DFT results

Formula & Symmetry & Case & Theory & Result \\
\hline
YNpSb2 & P4/mmm, No. 123 & - & PBEsol & average DOS within approximately ±0.4 eV of the Fermi level 1.916 states/eV per atom; spin polarization P close to the Fermi level 91.19 %; G_VRH 31.94 GPa; Hill Young's modulus E_H 82.59 GPa; maximum site-projected spin moment 3.597 Bohr magnetons; E_mix (ref. NpSb and YSb, both Fm-3m) 6.522 meV/atom \\
Sn5Ge2Si3 & Imm2 & neutral Ge vacancy (site 1 of 2), 30-atom cell & HSE06 & average DOS within approximately ±0.4 eV of the Fermi level 0.147 states/eV per atom \\
Ti3TaGe2Si6 & C222, No. 21 & - & HSE12s & average DOS within approximately ±0.4 eV of the Fermi level 0.220 states/eV per atom \\
InGa3N2As2 & Pm, No. 6 & neutral arsenic-on-nitrogen antisite defect (next to 3 Ga and 1 In), 32-atom cell & PBEsol & average DOS within approximately ±0.4 eV of the Fermi level 0.091 states/eV per atom \\
RuCoCuAl & F-43m & - & PBEsol & average DOS within approximately ±0.4 eV of the Fermi level 1.136 states/eV per atom; spin polarization P close to the Fermi level -33.57 %; maximum site-projected spin moment 1.004 Bohr magnetons \\
beta-diniobium carbide & - & substitutional indium impurity at the niobium site, 1 in 18 & HSE06 & average DOS within approximately ±0.4 eV of the Fermi level 0.333 states/eV per atom \\
Pd4Ag & C2/m, No. 12 & - & r²SCAN & average DOS within approximately ±0.4 eV of the Fermi level 1.366 states/eV per atom \\
SrLaIr & P3m1, No. 156 & - & PBEsol & average DOS within approximately ±0.4 eV of the Fermi level 0.512 states/eV per atom \\